Calculated properties

Task: estimate the optB88-vdW//rev-vdW-DF2 result for the reaction MoO2Cl2* + B* → MoO2Cl* + BCl* on Mo(110) precovered with 23.2 B per nm² (1.12 nm² cell) (remark: the same calculation in rev-vdW-DF2 missed its lab check on clean surfaces' barriers; the barrier may be far too high, as the path may not begin at the reactant's lowest pose; it binds differently on the clean surface).
Answer: transition-state energy relative to that on the clean surface, both referenced to the gas phase 3.66 eV

Task: estimate the RPBE//rev-vdW-DF2 result for the reaction Ru(EtCp)(dmpd)* → Ru(EtCp)* + dmpd* on Ru(0001) precovered with 5.0 H per nm² (1.59 nm² cell, dmpd: 2,4-dimethylpentadienyl) (remark: the search may have missed a lower arrangement of the layer; DFT didn't follow the whole path; the clean surface's value is doubtful).
Answer: transition-state energy relative to that on the clean surface, both referenced to the gas phase 0.28 eV